We ran rev-vdW-DF2 on the reaction Mo(CH2CHCH2)Cp(CO)2* → Mo(CH2CHCH2)Cp(CO)* + CO* on Mo(321) precovered with 1.8 (Cp) per nm² (1.67 nm² cell) (remark: this method missed its lab check on clean surfaces' barriers) and found that its ETS − E(gas-phase reactant) is -4.67 eV.
When CH3CH2I(ads) → CH3CHI(ads) + H(ads) on Ru(0001) at a CH2CHCHCH2 precoverage of 2.0 nm⁻² (1.02 nm² cell) is calculated with RPBE//rev-vdW-DF2 (remark: any barrier to entering the layer is left out; only an estimate, as no saddle converged; further bonds break past the saddle; the top lies below the separated reactants or products), the ETS − E(gas-phase reactant) is 0.73 eV.
We ran RPBE//rev-vdW-DF2 on the reaction Rh(cod)(Cp)* → Rh(cyclo[CCHCHCHCH])(cod)* + H* on Rh(211) precovered with 11.2 H per nm² (1.78 nm² cell, cod: 1,5-cyclooctadiene) and found that its ETS − E(gas-phase reactant) is 2.33 eV and its coverage-induced shift of the transition-state energy from its clean-surface value, both relative to the gas phase is 1.67 eV.
When the reaction Ir(MeCp)(chd)* → Ir(MeCp)* + chd* on Ir(111) precovered with 3.7 NH per nm² (1.61 nm² cell, chd: 1,3-cyclohexadiene) is calculated with RPBE//rev-vdW-DF2 (remark: the layer has a lower arrangement that the search missed; the search may have missed a lower arrangement of the layer; the path may rise further; only an estimate, as no saddle converged), the ETS − E(gas-phase reactant) is 1.68 eV.